First-principles data

## Sr5Ag2O8 [No. 139]
r2SCAN meta-GGA results
magnetic moment per atom: 0.00 μB/atom

## potassium disilicate [No. 9]
r2SCAN meta-GGA results
magnetic moment per atom: 0.00 μB/atom

## LaIrGe3 [No. 107]
r2SCAN meta-GGA results
magnetic moment per atom: 0.00 μB/atom

## CaGeH [P4/nmm]
r2SCAN meta-GGA results
magnetic moment per atom: 0.00 μB/atom

## Mn5C2 [No. 15]
r2SCAN meta-GGA results
magnetic moment per atom: 0.18 μB/atom

## Ta4Cu3 [No. 191]
r2SCAN meta-GGA results
magnetic moment per atom: 0.00 μB/atom

## MgTiN2 [No. 59]
HSE06 hybrid DFT results
magnetic moment per atom: 0.00 μB/atom

## A15 Mo3Pt
r2SCAN meta-GGA results
magnetic moment per atom: 0.00 μB/atom

## Li3La7(BO3)8 [No. 1]
r2SCAN meta-GGA results
magnetic moment per atom: 0.00 μB/atom

## GaAl2 [No. 166]
r2SCAN meta-GGA results
magnetic moment per atom: 0.00 μB/atom

## KMg4InAs4 [No. 119]
r2SCAN meta-GGA results
magnetic moment per atom: 0.00 μB/atom

## paraelectric barium monoaluminate
HSE06 hybrid DFT results
magnetic moment per atom: 0.00 μB/atom

## B4N4Te3 [No. 3]
r2SCAN meta-GGA results
magnetic moment per atom: 0.00 μB/atom

## Na2NiP [P63/mmc]
r2SCAN meta-GGA results
magnetic moment per atom: 0.00 μB/atom

## LiZn2 [No. 194]
r2SCAN+rVV10 results
magnetic moment per atom: 0.00 μB/atom

## CsHg2Bi2 [No. 139]
r2SCAN meta-GGA results
magnetic moment per atom: 0.00 μB/atom

## Cs2PoSe3 [No. 8]
r2SCAN+rVV10 results
magnetic moment per atom: 0.00 μB/atom

## Y2BiO2 [No. 139]
r2SCAN+rVV10 results
magnetic moment per atom: 0.00 μB/atom

## Rb2YbBeI6 [Cmc21]
r2SCAN meta-GGA results
magnetic moment per atom: 0.00 μB/atom

## CeIrGa2 [No. 63]
r2SCAN meta-GGA results
remark: the magnetic order is undecided
magnetic moment per atom: 0.00 μB/atom

## Th2TiIr3Al8 [No. 63]
r2SCAN meta-GGA results
remark: the magnetic order is undecided
magnetic moment per atom: 0.08 μB/atom

## BaSnBr3F [No. 11]
r2SCAN+rVV10 results
magnetic moment per atom: 0.00 μB/atom

## ThPd [No. 62]
r2SCAN meta-GGA results
magnetic moment per atom: 0.00 μB/atom

## ThTe3 [P21/m]
r2SCAN+rVV10 results
magnetic moment per atom: 0.00 μB/atom